First-principles data

crystal; space group; system; method; result
YHBrI; P63mc; at 3 GPa; GW (G₀W₀@HSE06); calculated minimum direct band gap 5.043 eV
Sn2CuNi3; P6/mmm, hexagonal; -; r²SCAN; cell volume per atom 15.9 Å³ per atom